Simulation summary

Ca2 Se4 Sn1 [Cmmm] was studied in PBEsol, where its cell volume per atom equals 28.0 Å^3/atom.

Within r2SCAN+D3(BJ), C12H16CdN2S8 [C2/m] (-0.8% (010) biaxial strain) is found to have a cell volume per atom of 13.5 Å^3/atom.

F2 Pt1 S2 [C2/m] (3 GPa) was studied in optB88-vdW, where its cell volume per atom equals 17.3 Å^3/atom.

LiNbPt2 [P4/mmm] (-1% biaxial strain in the (001) plane) was studied in SevenNet-0 (machine-learned potential), where its cell volume per atom equals 15.3 Å^3/atom.